First-principles data

r2SCAN+D3(BJ)-ATM run on trigonal NbSiC₂ (space group P3m1) finished: electronic DOS in a window of about ±0.4 eV centered on the Fermi energy = 0.251 states/eV per atom
PBEsol run on AlN finished: lattice constant a = 3.121 Å, c = 4.996 Å [measured: a = 3.112 Å (wurtzite, 300 K)]
HSEsol run on trigonal Hf₃SSe₅ (space group P3m1), Sn_{Hf} defect (site 1 of 3), 1 in 12 finished: calculated HOMO-LUMO energy gap ΔEHL = 0.184 eV
PBEsol run on (110)-oriented tetragonal Li₂GaPTe surface (space group P4/mmm), 5.0 Å film finished: ⟨dNN⟩ = 2.529 Å, vertical distance between the film's topmost and bottommost nuclei = 3.066 Å, minimum atomic pair distance r_min = 2.362 Å
PBEsol run on Mg2ZnO3 (space group P21/m) finished: polycrystalline shear modulus in the Voigt-Reuss-Hill approximation = 99.66 GPa, modulus of elasticity (Hill average) = 249.2 GPa, Hill-averaged Poisson ratio = 0.250, longitudinal sound velocity vl (polycrystalline) = 7.949 km s⁻¹, polycrystalline transverse sound velocity = 4.588 km s⁻¹, θD from elastic constants = 716.8 K
r2SCAN run on monoclinic LiCuAl₁₀O₁₆ (space group P2/m), neutral V_{Al} defect (site 2 of 5), 28-atom cell finished: calculated largest eigenvalue gap in the neighborhood of the Fermi level = 3.701 eV, calculated HOMO-LUMO energy gap ΔEHL = 0.000 eV
PBE run on (001)-oriented B20 MnSi surface, 9.0 Å film finished: electronic DOS in a window of about ±0.2 eV centered on the Fermi energy = 0.547 states/eV per atom, spin polarization P close to the Fermi level = -37.69 %, highest spin magnetic moment among all atomic sites = 2.729 Bohr magnetons
MACE-MPA-0+D3(BJ) (machine-learned potential) run on In3P2Sb (space group P3m1), Te substituting for P (site 1 of 2), 1 in 8 finished: ΔE_sub = 0.06 eV
MACE-MPA-0 (machine-learned potential) run on (001)-oriented orthorhombic WMo₂ surface (space group Fmmm), 6.7 Å film finished: surface formation energy = 2.93 J m-2
r2SCAN+D3(BJ)-ATM run on ZrTaNb2N4 (space group P3m1) finished: electronic DOS in a window of about ±0.2 eV centered on the Fermi energy = 0.213 states/eV per atom
PBEsol run on cubic diamond (C), (110) surface plane, 5.0 Å film, hydrogen-capped finished: distance between the slab's top and bottom atomic planes, not counting H = 3.725 Å, smallest separation between two non-hydrogen atoms = 1.519 Å
MACE-MPA-0 (machine-learned potential) run on monoclinic In₄Ga₂P₃SbAs₂ (space group Cm) finished: polycrystalline shear modulus in the Voigt-Reuss-Hill approximation = 25.49 GPa, modulus of elasticity (Hill average) = 66.63 GPa, maximum phonon frequency at Γ (simulation cell) = 319.0 1/cm, ΔH_mix relative to In₄Ga₂P₃Sb₃ (Cm) and In₄Ga₂P₃As₃ (Cm) = 10.62 meV atom⁻¹, Hill-averaged Poisson ratio = 0.307, empirically predicted hardness HV = 3.849 GPa